Computed values

r2SCAN+U+rVV10 run on Ti3PoCl7 (space group P3m1) finished: mean Bader charge (Ti) = 1.78 e, mean Bader charge (Po) = -0.58 e, mean Bader charge (Cl) = -0.68 e
r²SCAN run on ScRh4Sn6 (space group I-42m) finished: mean Bader charge (Sc) = 1.60 e, mean Bader charge (Rh) = -0.96 e, mean Bader charge (Sn) = 0.38 e
r²SCAN run on Y3IrSi2 (space group Pnma) finished: mean Bader charge (Y) = 1.61 e, mean Bader charge (Ir) = -2.13 e, mean Bader charge (Si) = -1.35 e
r²SCAN run on ZrIn2Al (space group I-4m2) finished: mean Bader charge (Zr) = 1.13 e, mean Bader charge (In) = -0.57 e, mean Bader charge (Al) = 0.02 e
r²SCAN run on Ta2MnPd9 (space group P4/mmm) finished: mean Bader charge (Ta) = 1.61 e, mean Bader charge (Mn) = 0.92 e, mean Bader charge (Pd) = -0.46 e
r²SCAN run on ordered NbW2.5Mo2.5 (space group C2/m) finished: mean Bader charge (Nb) = 0.78 e, mean Bader charge (W) = -0.28 e, mean Bader charge (Mo) = -0.03 e
r2SCAN+rVV10 run on C12H9NO3S2 (space group P-1) finished: mean Bader charge (C) = 0.28 e, mean Bader charge (H) = 0.08 e, mean Bader charge (O) = -1.15 e, mean Bader charge (N) = -1.29 e, mean Bader charge (S) = 0.30 e
r²SCAN run on PbGe4Se5 (space group C2/m) finished: mean Bader charge (Pb) = 0.92 e, mean Bader charge (Ge) = 0.73 e, mean Bader charge (Se) = -0.77 e
r²SCAN run on Ag2In2Ga (space group C2/m) finished: mean Bader charge (Ag) = -0.33 e, mean Bader charge (In) = 0.29 e, mean Bader charge (Ga) = 0.09 e
r²SCAN run on Tl2MoO4 (space group C2) finished: mean Bader charge (Tl) = 0.81 e, mean Bader charge (Mo) = 2.66 e, mean Bader charge (O) = -1.07 e
r²SCAN run on SrPd3CuB (space group P6/mmm) finished: mean Bader charge (Sr) = 1.39 e, mean Bader charge (Pd) = -0.47 e, mean Bader charge (Cu) = -0.08 e, mean Bader charge (B) = 0.08 e
r²SCAN run on LaTi2Co2 (space group I4/mmm) finished: mean Bader charge (La) = 1.19 e, mean Bader charge (Ti) = 1.04 e, mean Bader charge (Co) = -1.63 e
r²SCAN run on LaMg5P4 (space group P-3m1) finished: mean Bader charge (La) = 1.51 e, mean Bader charge (Mg) = 1.62 e, mean Bader charge (P) = -2.40 e
r²SCAN run on Ag8Te (space group I4/mmm) finished: mean Bader charge (Ag) = 0.03 e, mean Bader charge (Te) = -0.28 e
r2SCAN+rVV10 run on Ta2WSe6 (space group C2/m) finished: mean Bader charge (Ta) = 1.75 e, mean Bader charge (W) = 0.95 e, mean Bader charge (Se) = -0.74 e
r²SCAN run on Y2MgAl3 (space group P63/mmc) finished: mean Bader charge (Y) = 1.36 e, mean Bader charge (Mg) = 1.41 e, mean Bader charge (Al) = -1.37 e
r²SCAN run on FePd3Pt4 (space group C2/m) finished: mean Bader charge (Fe) = 0.89 e, mean Bader charge (Pd) = 0.02 e, mean Bader charge (Pt) = -0.23 e
r²SCAN run on Nb2Ru5CuB2 (space group P4/mbm) finished: mean Bader charge (Nb) = 1.40 e, mean Bader charge (Ru) = -0.44 e, mean Bader charge (Cu) = -0.03 e, mean Bader charge (B) = -0.28 e
r²SCAN run on NaLiCuH3 (space group P21/m) finished: mean Bader charge (Na) = 0.83 e, mean Bader charge (Li) = 0.88 e, mean Bader charge (Cu) = 0.15 e, mean Bader charge (H) = -0.62 e
r²SCAN run on LaCu5Au7 (space group Imm2) finished: mean Bader charge (La) = 1.75 e, mean Bader charge (Cu) = 0.23 e, mean Bader charge (Au) = -0.41 e
r²SCAN run on Y2Pt4Zn5 (space group Fmmm) finished: mean Bader charge (Y) = 1.83 e, mean Bader charge (Pt) = -1.21 e, mean Bader charge (Zn) = 0.23 e
r²SCAN run on SrCaAgGa (space group Amm2) finished: mean Bader charge (Sr) = 1.29 e, mean Bader charge (Ca) = 1.31 e, mean Bader charge (Ag) = -1.34 e, mean Bader charge (Ga) = -1.27 e
r²SCAN run on NbNi9Si2 (space group P4/mmm) finished: mean Bader charge (Nb) = 1.28 e, mean Bader charge (Ni) = -0.23 e, mean Bader charge (Si) = 0.38 e
r²SCAN run on Sr2Rh2Cd (space group Immm) finished: mean Bader charge (Sr) = 1.27 e, mean Bader charge (Rh) = -1.17 e, mean Bader charge (Cd) = -0.22 e
r²SCAN run on ScHfIn2 (space group Cmmm) finished: mean Bader charge (Sc) = 1.23 e, mean Bader charge (Hf) = 0.77 e, mean Bader charge (In) = -1.00 e
r²SCAN run on cubic Laves phase YPt2 finished: mean Bader charge (Y) = 1.76 e, mean Bader charge (Pt) = -0.88 e
r²SCAN run on Sr2Pd6BiP (space group Pmmn) finished: mean Bader charge (Sr) = 1.44 e, mean Bader charge (Pd) = -0.44 e, mean Bader charge (Bi) = -0.12 e, mean Bader charge (P) = -0.11 e
r²SCAN run on orthorhombic Zr3N4 finished: mean Bader charge (Zr) = 2.36 e, mean Bader charge (N) = -1.77 e
r2SCAN+rVV10 run on Sr4As2N (space group I4/mmm) finished: mean Bader charge (Sr) = 1.40 e, mean Bader charge (As) = -1.96 e, mean Bader charge (N) = -1.68 e
r²SCAN run on BaAu11Sn (space group C2/m) finished: mean Bader charge (Ba) = 1.41 e, mean Bader charge (Au) = -0.21 e, mean Bader charge (Sn) = 0.86 e
r²SCAN run on CsGdO2 (space group R-3m) finished: mean Bader charge (Cs) = 0.79 e, mean Bader charge (Gd) = 2.09 e, mean Bader charge (O) = -1.44 e
r²SCAN run on Y2AgS (space group Cmcm) finished: mean Bader charge (Y) = 1.67 e, mean Bader charge (Ag) = -1.61 e, mean Bader charge (S) = -1.72 e